Hg3ZnS4 [P-43m], neutral Zn interstitial, 32-atom cell by DFT-PBEsol -> calculated max. energy gap near EF 0.573 eV, calculated electronic gap between occupied and empty levels 0.573 eV
CoNi2AgAl4 [P4/mmm], neutral Ni-on-Ag antisite, 32-atom cell by DFT (r2SCAN) -> mean radial shift ⟨Δr⟩ of the defect's first neighbours (negative if inward) -0.052 Å, largest host-atom relaxation distance 0.088 Å
V2Ir3Pt3 [P-6m2], Mo replacing vanadium (Mo_V) (site 2 of 2), 1 of 6 replaced by DFT-PBEsol -> D(E) averaged from about 0.4 eV below to about 0.4 eV above EF 0.894 states/eV per atom
Zr2MoGe2 [P4/mbm], Hf replacing Zr (Hf_Zr), 1 of 12 replaced by r2SCAN+SOC (remark: doubtful: it includes the strain energy of another functional's geometry) -> ΔE_sub 0.21 eV
Ti2Mo4Si5 [C2/c], Al replacing Si (Al_Si) (next to 6 Mo, 3 Si and 1 Ti), 1 of 20 replaced by BEEF-vdW -> D(E) averaged from about 0.4 eV below to about 0.4 eV above EF 0.629 states/eV per atom
Be2Cl3I [Cm], Ga replacing Be (Ga_Be), 1 of 12 replaced by r2SCAN+D3(BJ) -> ΔE_sub 2.26 eV
Ca2Zn3Ge [Pmc21], (110) slab, 3.8 Å thin film by hybrid DFT (HSE06) -> work function φ 4.25 eV
Ca3LaSn12 [P4/mmm] by r2SCAN+rVV10 -> D(E) averaged from about 0.4 eV below to about 0.4 eV above EF 0.425 states/eV per atom
Ti4Fe5Ga [P4/mmm] by DFT (r2SCAN) -> length of lattice vector a 2.932 Å, cell parameter along the c axis 14.48 Å, density 7.208 g/cc, mean nearest-neighbour distance 2.509 Å, shortest interatomic distance 2.487 Å
Na2ZrSe3 [C2/m], (010) slab, 6.0 Å thin film by DFT-PBEsol -> mean nearest-neighbour distance 2.678 Å, film thickness (nucleus to nucleus) 5.170 Å, shortest interatomic distance 2.463 Å
CeNiB4 [I4/mmm], neutral Ce vacancy (V_Ce) (20-fold site), cell size N_atoms = 24 by hybrid DFT (HSE06) -> D(E) averaged from about 0.4 eV below to about 0.4 eV above EF 0.364 states/eV per atom
KSrNb2O6 [Cmmm] by DFT (r2SCAN) -> length of lattice vector a 8.032 Å, lattice constant b 8.037 Å, cell parameter along the c axis 4.012 Å
ScSbSe2Te [Cm], two-dimensional crystal, 1 ML by DFT (LDA) (remark: doubtful: it includes the strain energy of another functional's geometry) -> ΔEf -0.81 eV atom⁻¹
barium silicide (BaSi2) [R-3m] by TPSS -> D(E) averaged from about 0.4 eV below to about 0.4 eV above EF 0.348 states/eV per atom
TiWN2 [P3m1] by optB88-vdW -> D(E) averaged from about 0.4 eV below to about 0.4 eV above EF 0.590 states/eV per atom
TaSnPtS6, neutral S vacancy (V_S) (next to 1 Pt and 2 Sn) in a sheet, cell size N_atoms = 27 by hybrid DFT (HSE06) -> D(E) averaged from about 0.4 eV below to about 0.4 eV above EF 0.207 states/eV per atom
trigonal silver fulminate (AgNCO) [R-3], Sb replacing C (Sb_C), 1 of 6 replaced by DFT (r2SCAN) -> cell parameter along the c axis 5.715 Å, mean dopant–nearest-neighbour distance 2.031 Å
Pb3CdS4 [Imm2], (100) slab, 8.1 Å thin film by DFT-PBEsol -> CBM depth below vacuum 3.41 eV
Nb5WMn4 [P4/mmm], (110) surface, 8.7 Å film by r2SCAN+rVV10 (remark: doubtful: it includes the strain energy of another functional's geometry) -> surface energy per unit area 2.61 J/m2
Ni3Al2AgCu9 [Cm] by PET-OMat-S (machine-learned potential) -> atomic volume 12.4 Å^3/atom
Mg15Y [P-6m2], Zn substituting for Mg (site 5 of 5), 1 in 30 by MS-PBEl -> D(E) averaged from about 0.4 eV below to about 0.4 eV above EF 0.456 states/eV per atom
CsCuS [Cmcm], (100) surface, 10.5 Å film by WC (remark: doubtful: it includes the strain energy of another functional's geometry) -> surface energy per unit area 0.23 J/m2
YB6 [Pm-3m] by DFT-PBEsol -> length of lattice vector a 4.078 Å [experimental value: a = 4.103 Å (CaB6 type, polycrystal, prepared from elements)]
Sr4Ni2Pt6Si7Ge [I-42m] by DFT (r2SCAN) -> density 8.788 g/cc, mean nearest-neighbour distance 2.602 Å, length of lattice vector a 6.027 Å, cell parameter along the c axis 19.85 Å, average distance from Si to its 4 nearest neighbors 2.450 Å, average distance from Ge to its 4 nearest neighbors 2.520 Å
NbIr8 [I4/mmm], neutral Nb-on-Ir antisite (Nb_Ir) (next to 11 Ir and 1 Nb), Nb-rich case, periodic cell with 27 atoms by MS0 (remark: doubtful: it includes the strain energy of another functional's geometry) -> defect formation enthalpy ΔHf -1.61 eV
La3Sb2S [P-3m1], (10-10) slab, 11.5 Å thin film by DFT (r2SCAN) -> surface energy per unit area 1.31 J/m2
NaBGeO4 [I-4], Zn substituting for Na, 1 in 8 by WC (remark: doubtful: it includes the strain energy of another functional's geometry) -> ΔE_sub 3.43 eV
Mg2Al2Se3Te2 [P-3m1] by HISS -> calculated band gap 2.97 eV
Al8NP7 [P-4m2], neutral Al vacancy (V_Al) (next to 4 P), 64-atom supercell, referenced to the pure elements by MS2 (remark: doubtful: it includes the strain energy of another functional's geometry) -> defect formation enthalpy ΔHf 5.57 eV
Hf3PtSe8 [C2/m], two-dimensional crystal, layer count 2 by r2SCAN+D3(BJ)-ATM -> cleavage energy 0.28 J/m2
Zr3TiTe8 [C2/m], neutral Te vacancy (V_Te) (site 1 of 4), 24-atom supercell, referenced to the pure elements by r2SCAN+SOC (remark: doubtful: it includes the strain energy of another functional's geometry) -> defect formation enthalpy ΔHf 2.61 eV
Ti2Nb3CN4 [P-6m2], neutral C vacancy (V_C), 40-atom supercell, referenced to the pure elements by r2SCAN+SOC (remark: doubtful: it includes the strain energy of another functional's geometry) -> defect formation enthalpy ΔHf 0.84 eV